Relaxed structures from a DFT study of interstitial Ga at the perfect 60° dislocation in Si (Fd-3m)

They can include metastable forms and reference structures, such as a clean host or a free molecule. Learned potentials proposed many of the starting structures, and made any amorphous part.

The defect in the dipole's cell (GaSi576, charge +1), relaxed in r2SCAN:
577
Lattice="18.2425 -18.9558 -1.0481 21.6862 18.9558 0.6063 0 0 15.3992" pbc="T T T"
Si 23.833 -0.416 -0.157
Si 17.621 -2.765 -0.054
Si 25.973 0.456 -0.121
Si 19.827 -16.203 0.006
Si 22.112 -15.404 0.021
Si 15.473 -3.602 0.01
Si 22.094 -3.566 -0.021
Si 24.303 -2.752 0.007
Si 15.479 -15.433 0.055
Si 15.636 -13.083 0.128
Si 22.275 -13.035 0.072
Si 17.844 -12.253 0.085
Si 24.549 -12.272 0.114
Si 17.889 -9.894 0.106
Si 24.593 -9.877 0.114
Si 20.1 -9.089 0.084
Si 13.497 -6.84 0.144
Si 20.044 -6.726 0.055
Si 26.837 -6.649 0.134
Si 15.638 -5.955 0.088
Si 22.256 -5.931 0.057
Si 11.298 -3.184 0.143
Si 13.538 -9.158 0.172
Si 26.849 -9.076 0.175
Si 29.089 -5.759 0.201
Si 29.08 -3.299 0.174
Si 11.338 -9.892 0.337
Si 10.893 -0.936 0.332
Si 31.525 -2.63 0.359
Si 9.127 -6.149 0.477
Si 38.807 -0.43 0.51
Si 32.182 -0.312 0.45
Si 34.483 0.407 0.503
Si 6.913 -6.792 0.596
Si 9.143 -3.863 0.585
Si 34.939 2.737 0.714
Si 4.992 -2.749 0.752
Si 30.8 3.82 0.908
Si 33.025 6.756 0.875
Si 5.438 -0.414 0.966
Si 7.712 0.308 1.038
Si 1.155 0.41 0.97
Si 30.809 6.112 0.998
Si 8.402 2.618 1.135
Si 28.599 9.857 1.129
Si 28.666 3.07 1.31
Si 10.841 3.289 1.345
Si 10.84 5.744 1.301
Si 26.461 6.757 1.278
Si 13.086 9.062 1.321
Si 26.412 9.09 1.273
Si 24.304 13.061 1.341
Si 17.673 5.912 1.435
Si 24.298 5.929 1.386
Si 13.092 6.635 1.365
Si 19.885 6.708 1.431
Si 19.835 9.071 1.4
Si 15.341 9.863 1.377
Si 22.047 9.875 1.371
Si 22.097 12.234 1.391
Si 15.39 12.259 1.375
Si 17.665 13.019 1.413
Si 24.461 15.413 1.414
Si 15.618 2.724 1.5
Si 22.302 2.742 1.541
Si 17.825 3.546 1.519
Si 24.452 3.579 1.48
Si 17.836 15.386 1.462
Si 20.122 16.185 1.473
Si 13.971 -0.46 1.68
Si 20.528 -0.419 1.735
Si 16.109 0.387 1.671
Si 22.704 0.401 1.749
Si 29.066 0.813 1.701
Si 18.758 -15.403 1.94
Si 18.748 -3.572 1.888
Si 14.374 -2.811 1.93
Si 20.931 -2.766 1.881
Si 27.099 -0.341 1.895
Si 16.519 -16.24 1.96
Si 18.929 -13.043 2
Si 21.168 -12.242 1.997
Si 21.216 -9.875 2.009
Si 16.797 -9.1 2.037
Si 23.454 -9.088 2.029
Si 16.735 -6.747 2.014
Si 23.41 -6.71 1.995
Si 18.919 -5.932 1.972
Si 25.644 -5.898 2.037
Si 12.363 -3.912 2.047
Si 25.523 -3.519 1.967
Si 27.763 -2.64 2.048
Si 14.586 -12.261 2.065
Si 14.614 -9.925 2.093
Si 27.973 -9.921 2.119
Si 30.228 -6.616 2.149
Si 12.435 -6.195 2.122
Si 32.518 -5.877 2.247
Si 10.237 -9.169 2.299
Si 32.643 -3.488 2.289
Si 34.992 -2.762 2.347
Si 10.229 -6.868 2.363
Si 35.496 -0.431 2.426
Si 37.771 0.379 2.444
Si 31.296 0.695 2.397
Si 5.866 -5.97 2.543
Si 8.125 -2.956 2.545
Si 5.939 -3.642 2.643
Si 33.985 3.621 2.672
Si 10.845 -0.903 2.777
Si 31.784 2.954 2.781
Si 34.067 5.949 2.773
Si 2.197 -0.401 2.895
Si 4.483 0.403 2.935
Si 8.568 -0.674 2.958
Si 4.957 2.741 2.993
Si 29.714 6.823 2.967
Si 29.698 9.126 3.027
Si 7.302 3.464 3.061
Si 7.421 5.856 3.096
Si 27.549 6.034 3.212
Si 9.709 6.598 3.202
Si 11.961 9.903 3.228
Si 25.319 9.907 3.195
Si 25.351 12.24 3.242
Si 12.147 2.623 3.326
Si 27.632 3.708 3.319
Si 14.283 5.877 3.31
Si 16.517 6.692 3.347
Si 23.191 6.725 3.31
Si 16.48 9.072 3.311
Si 23.138 9.078 3.286
Si 18.719 9.858 3.324
Si 18.774 12.226 3.334
Si 21.014 13.026 3.326
Si 25.543 2.786 3.425
Si 14.392 3.494 3.389
Si 21.169 3.556 3.447
Si 21.006 5.914 3.359
Si 21.193 15.386 3.386
Si 23.436 16.218 3.365
Si 12.686 0.304 3.507
Si 18.987 2.747 3.465
Si 17.217 -0.426 3.637
Si 19.38 0.4 3.634
Si 23.857 -0.408 3.723
Si 22.094 -3.565 3.829
Si 17.631 -2.769 3.803
Si 26.001 0.471 3.775
Si 19.824 -16.201 3.855
Si 15.483 -15.433 3.901
Si 22.107 -15.398 3.869
Si 22.273 -13.032 3.92
Si 17.846 -12.254 3.935
Si 20.1 -9.09 3.933
Si 20.044 -6.726 3.903
Si 15.64 -5.958 3.944
Si 22.255 -5.93 3.907
Si 15.485 -3.604 3.856
Si 11.221 -3.003 3.856
Si 24.306 -2.75 3.861
Si 15.638 -13.079 3.97
Si 24.546 -12.269 3.962
Si 17.889 -9.894 3.955
Si 24.591 -9.876 3.962
Si 26.848 -9.078 4.025
Si 13.512 -6.874 4.049
Si 26.837 -6.654 3.984
Si 29.09 -5.767 4.05
Si 29.081 -3.318 4.016
Si 13.546 -9.184 4.052
Si 11.34 -9.904 4.192
Si 31.52 -2.653 4.21
Si 9.137 -6.1 4.315
Si 32.161 -0.342 4.288
Si 6.923 -6.759 4.438
Si 9.136 -3.802 4.41
Si 38.808 -0.433 4.359
Si 34.467 0.401 4.353
Si 5.018 -2.751 4.616
Si 34.945 2.734 4.564
Si 33.021 6.744 4.731
Si 1.137 0.413 4.811
Si 30.805 3.794 4.771
Si 5.54 -0.426 4.856
Si 30.805 6.091 4.854
Si 7.883 0.287 4.975
Si 8.434 2.624 4.995
Si 28.6 9.889 4.974
Si 26.422 6.851 5.103
Si 26.396 9.162 5.108
Si 10.857 3.297 5.204
Si 10.847 5.748 5.155
Si 24.291 5.944 5.234
Si 13.097 6.637 5.216
Si 13.088 9.063 5.173
Si 19.835 9.071 5.248
Si 15.344 9.862 5.228
Si 22.048 9.876 5.218
Si 22.099 12.236 5.241
Si 15.393 12.255 5.228
Si 24.311 13.056 5.191
Si 15.606 2.725 5.347
Si 28.718 2.969 5.267
Si 24.435 3.591 5.331
Si 17.669 5.909 5.285
Si 19.883 6.706 5.279
Si 17.667 13.015 5.263
Si 17.839 15.38 5.313
Si 24.477 15.411 5.271
Si 20.122 16.182 5.32
Si 22.29 2.753 5.388
Si 17.82 3.542 5.368
Si 13.839 -0.504 5.501
Si 16.004 0.377 5.504
Si 20.524 -0.419 5.581
Si 22.679 0.409 5.586
Si 18.753 -3.575 5.742
Si 20.934 -2.764 5.733
Si 27.228 -0.331 5.718
Si 16.523 -16.236 5.81
Si 18.762 -15.405 5.793
Si 21.169 -12.243 5.849
Si 23.412 -6.709 5.846
Si 18.927 -5.933 5.824
Si 12.291 -3.74 5.811
Si 25.531 -3.514 5.815
Si 14.377 -2.812 5.768
Si 18.93 -13.044 5.851
Si 14.6 -12.276 5.919
Si 21.216 -9.875 5.86
Si 16.803 -9.098 5.888
Si 23.454 -9.088 5.879
Si 16.744 -6.744 5.865
Si 12.388 -6.065 5.938
Si 25.646 -5.895 5.888
Si 27.778 -2.646 5.887
Si 14.632 -9.951 5.953
Si 27.974 -9.918 5.969
Si 30.23 -6.615 6.001
Si 10.242 -9.144 6.139
Si 32.521 -5.879 6.1
Si 32.65 -3.493 6.14
Si 10.222 -6.842 6.202
Si 34.997 -2.763 6.195
Si 31.38 0.657 6.239
Si 35.507 -0.432 6.267
Si 37.781 0.38 6.293
Si 5.882 -5.957 6.399
Si 8.188 -2.952 6.418
Si 29.092 0.881 6.372
Si 5.984 -3.628 6.508
Si 34.01 3.625 6.528
Si 31.823 2.941 6.626
Si 34.08 5.951 6.624
Si 2.174 -0.402 6.722
Si 4.442 0.413 6.743
Si 4.954 2.745 6.835
Si 29.708 6.855 6.801
Si 8.772 -0.728 6.915
Si 7.3 3.478 6.902
Si 7.419 5.864 6.942
Si 29.702 9.154 6.867
Si 27.504 6.175 7.025
Si 27.569 3.891 7.067
Si 9.708 6.604 7.052
Si 23.138 9.089 7.137
Si 11.962 9.906 7.08
Si 25.32 9.921 7.06
Si 25.361 12.253 7.1
Si 12.151 2.593 7.185
Si 14.39 3.485 7.243
Si 14.281 5.871 7.163
Si 21.006 5.918 7.211
Si 16.515 6.689 7.198
Si 23.188 6.737 7.159
Si 16.479 9.069 7.162
Si 18.719 9.856 7.175
Si 18.773 12.223 7.185
Si 21.012 13.023 7.176
Si 21.187 15.382 7.234
Si 23.425 16.214 7.208
Si 18.984 2.748 7.316
Si 25.556 2.799 7.252
Si 21.166 3.559 7.298
Si 12.752 0.279 7.431
Si 17.204 -0.421 7.457
Si 23.819 -0.401 7.539
Si 19.375 0.401 7.469
Si 25.957 0.453 7.544
Si 17.621 -2.762 7.646
Si 19.831 -16.205 7.708
Si 22.114 -15.404 7.722
Si 15.473 -3.599 7.711
Si 22.1 -3.561 7.678
Si 24.309 -2.738 7.703
Si 15.496 -15.433 7.759
Si 15.643 -13.082 7.829
Si 22.277 -13.035 7.772
Si 17.848 -12.251 7.786
Si 24.55 -12.271 7.815
Si 17.892 -9.892 7.806
Si 24.594 -9.876 7.814
Si 20.102 -9.087 7.784
Si 13.5 -6.833 7.843
Si 20.047 -6.724 7.756
Si 26.842 -6.647 7.833
Si 15.641 -5.951 7.788
Si 22.258 -5.926 7.757
Si 11.3 -3.18 7.843
Si 13.544 -9.15 7.871
Si 26.85 -9.074 7.875
Si 29.094 -5.755 7.9
Si 29.095 -3.3 7.862
Si 11.344 -9.877 8.035
Si 10.893 -0.932 8.033
Si 31.542 -2.632 8.056
Si 32.247 -0.327 8.146
Si 9.129 -6.141 8.177
Si 38.82 -0.433 8.214
Si 34.521 0.396 8.214
Si 6.913 -6.778 8.296
Si 9.144 -3.856 8.285
Si 34.966 2.731 8.415
Si 4.992 -2.751 8.453
Si 30.806 3.854 8.576
Si 33.032 6.774 8.569
Si 5.436 -0.415 8.666
Si 7.711 0.307 8.737
Si 1.163 0.406 8.672
Si 30.816 6.139 8.684
Si 29.058 0.924 8.82
Si 8.401 2.617 8.834
Si 28.595 9.874 8.827
Si 28.645 3.177 8.961
Si 10.841 3.289 9.046
Si 10.841 5.743 9.001
Si 26.418 6.85 8.981
Si 13.087 9.062 9.024
Si 26.39 9.159 8.979
Si 24.306 13.058 9.045
Si 17.673 5.914 9.136
Si 24.286 5.948 9.083
Si 13.093 6.635 9.066
Si 19.885 6.71 9.132
Si 19.836 9.073 9.101
Si 15.344 9.86 9.081
Si 22.047 9.877 9.072
Si 22.097 12.235 9.092
Si 15.393 12.254 9.081
Si 17.669 13.015 9.115
Si 24.461 15.411 9.115
Si 15.618 2.726 9.201
Si 22.294 2.752 9.237
Si 17.824 3.549 9.22
Si 24.438 3.597 9.158
Si 17.841 15.381 9.165
Si 20.127 16.183 9.174
Si 13.971 -0.458 9.382
Si 20.523 -0.414 9.437
Si 16.108 0.389 9.374
Si 22.695 0.412 9.439
Si 27.209 -0.279 9.488
Si 18.765 -15.401 9.643
Si 18.751 -3.569 9.587
Si 14.375 -2.808 9.631
Si 20.934 -2.76 9.579
Si 16.529 -16.239 9.665
Si 18.933 -13.04 9.7
Si 21.172 -12.238 9.697
Si 21.221 -9.87 9.709
Si 16.798 -9.098 9.736
Si 23.458 -9.079 9.728
Si 16.737 -6.745 9.714
Si 23.419 -6.698 9.693
Si 18.92 -5.929 9.672
Si 25.654 -5.879 9.734
Si 12.364 -3.908 9.747
Si 25.544 -3.492 9.659
Si 27.787 -2.599 9.726
Si 14.584 -12.261 9.761
Si 14.614 -9.925 9.792
Si 27.974 -9.92 9.818
Si 12.438 -6.189 9.821
Si 30.228 -6.613 9.85
Si 10.241 -9.156 9.997
Si 32.519 -5.876 9.953
Si 32.644 -3.487 9.989
Si 34.995 -2.763 10.047
Si 31.178 0.716 9.959
Si 10.232 -6.858 10.063
Si 35.524 -0.436 10.128
Si 5.865 -5.968 10.248
Si 8.125 -2.955 10.246
Si 37.788 0.378 10.15
Si 5.939 -3.641 10.346
Si 31.776 2.943 10.434
Si 33.978 3.616 10.353
Si 10.844 -0.901 10.478
Si 34.065 5.946 10.462
Si 2.199 -0.404 10.6
Si 4.485 0.402 10.637
Si 8.567 -0.673 10.659
Si 4.957 2.74 10.695
Si 29.718 6.849 10.65
Si 29.701 9.147 10.722
Si 7.302 3.463 10.762
Si 7.421 5.856 10.796
Si 27.605 3.826 10.93
Si 27.531 6.126 10.884
Si 9.709 6.599 10.903
Si 11.961 9.906 10.93
Si 25.314 9.919 10.923
Si 12.147 2.623 11.027
Si 14.283 5.877 11.012
Si 16.518 6.692 11.05
Si 23.188 6.729 11.014
Si 16.481 9.071 11.014
Si 23.136 9.082 10.991
Si 18.721 9.857 11.027
Si 18.775 12.225 11.038
Si 25.348 12.248 10.957
Si 21.016 13.025 11.03
Si 25.546 2.837 11.101
Si 14.392 3.494 11.09
Si 21.168 3.558 11.148
Si 21.004 5.917 11.063
Si 21.194 15.385 11.089
Si 23.438 16.214 11.07
Si 12.684 0.304 11.209
Si 18.987 2.748 11.167
Si 17.219 -0.425 11.341
Si 19.382 0.402 11.337
Si 23.89 -0.387 11.393
Si 26.04 0.523 11.367
Si 22.105 -3.552 11.526
Si 17.632 -2.768 11.503
Si 19.827 -16.2 11.558
Si 15.477 -15.429 11.598
Si 22.108 -15.396 11.57
Si 22.274 -13.03 11.621
Si 17.846 -12.251 11.633
Si 20.103 -9.084 11.632
Si 20.049 -6.719 11.601
Si 15.64 -5.958 11.644
Si 22.262 -5.92 11.604
Si 15.486 -3.604 11.556
Si 11.22 -3.002 11.557
Si 24.321 -2.733 11.55
Si 15.636 -13.076 11.667
Si 24.547 -12.266 11.661
Si 17.891 -9.891 11.654
Si 24.593 -9.873 11.661
Si 13.546 -9.184 11.749
Si 26.849 -9.074 11.723
Si 13.512 -6.874 11.748
Si 26.839 -6.647 11.68
Si 29.087 -5.753 11.747
Si 29.08 -3.296 11.703
Si 11.339 -9.904 11.888
Si 31.505 -2.631 11.897
Si 32.116 -0.301 11.877
Si 9.137 -6.101 12.017
Si 34.451 0.412 12.023
Si 6.923 -6.762 12.141
Si 9.135 -3.802 12.111
Si 38.811 -0.434 12.067
Si 34.936 2.739 12.249
Si 5.018 -2.751 12.319
Si 29.185 0.668 12.355
Si 30.802 3.811 12.413
Si 33.021 6.745 12.42
Si 1.139 0.415 12.516
Si 30.803 6.104 12.536
Si 5.541 -0.427 12.558
Si 7.884 0.286 12.676
Si 8.435 2.624 12.695
Si 28.602 9.885 12.678
Si 28.701 2.96 12.768
Si 26.436 6.829 12.829
Si 26.403 9.147 12.829
Si 10.856 3.298 12.904
Si 10.847 5.748 12.855
Si 24.294 5.946 12.936
Si 13.096 6.638 12.917
Si 13.087 9.064 12.873
Si 15.343 9.863 12.931
Si 22.048 9.874 12.925
Si 22.1 12.234 12.945
Si 15.392 12.256 12.931
Si 24.311 13.056 12.905
Si 15.607 2.723 13.048
Si 24.438 3.594 13.027
Si 17.67 5.907 12.988
Si 19.883 6.705 12.984
Si 19.836 9.07 12.952
Si 17.667 13.015 12.965
Si 17.837 15.38 13.014
Si 24.477 15.411 12.978
Si 20.121 16.182 13.023
Si 22.294 2.752 13.088
Si 17.821 3.54 13.071
Si 13.838 -0.507 13.202
Si 16.004 0.375 13.205
Si 20.547 -0.416 13.276
Si 22.712 0.412 13.277
Si 18.756 -3.574 13.44
Si 20.938 -2.763 13.43
Si 27.191 -0.324 13.382
Si 16.513 -16.235 13.508
Si 18.756 -15.404 13.492
Si 21.168 -12.242 13.548
Si 23.413 -6.705 13.544
Si 18.928 -5.932 13.523
Si 12.289 -3.745 13.51
Si 25.527 -3.508 13.516
Si 14.375 -2.815 13.467
Si 18.928 -13.043 13.55
Si 14.593 -12.279 13.616
Si 21.217 -9.873 13.559
Si 16.8 -9.099 13.587
Si 23.456 -9.085 13.578
Si 16.744 -6.745 13.564
Si 12.385 -6.071 13.637
Si 25.649 -5.892 13.584
Si 27.775 -2.64 13.587
Si 14.628 -9.953 13.652
Si 27.974 -9.915 13.667
Si 30.226 -6.607 13.696
Si 10.238 -9.158 13.839
Si 32.516 -5.864 13.796
Si 32.638 -3.47 13.831
Si 10.219 -6.853 13.902
Si 34.989 -2.756 13.892
Si 31.381 0.715 13.87
Si 35.475 -0.422 13.954
Si 37.762 0.382 13.99
Si 5.883 -5.962 14.102
Si 8.187 -2.954 14.119
Si 5.984 -3.632 14.21
Si 33.989 3.622 14.214
Si 31.777 2.983 14.311
Si 34.069 5.948 14.319
Si 2.175 -0.399 14.426
Si 4.443 0.414 14.445
Si 4.955 2.746 14.535
Si 29.717 6.828 14.502
Si 8.772 -0.73 14.616
Si 7.301 3.479 14.602
Si 7.42 5.866 14.641
Si 29.699 9.132 14.569
Si 27.63 3.715 14.737
Si 27.548 6.04 14.71
Ga 29.117 0.552 14.785
Si 9.708 6.606 14.751
Si 23.143 9.081 14.841
Si 11.961 9.911 14.779
Si 25.329 9.902 14.776
Si 25.365 12.24 14.809
Si 12.15 2.591 14.885
Si 14.389 3.483 14.943
Si 14.28 5.869 14.863
Si 21.011 5.914 14.913
Si 16.514 6.687 14.899
Si 23.195 6.728 14.866
Si 16.478 9.068 14.862
Si 18.717 9.855 14.876
Si 18.771 12.223 14.886
Si 21.011 13.022 14.878
Si 21.186 15.382 14.935
Si 23.422 16.219 14.91
Si 18.989 2.745 15.016
Si 25.546 2.785 14.955
Si 21.173 3.554 15.002
Si 12.751 0.277 15.13
Si 17.211 -0.423 15.153
Si 19.386 0.398 15.164
